{"compound": "CdNiO2", "space_group": "R-3m", "method": "LDA (VWN)+U", "net magnetic moment [μB/atom]": 0.00}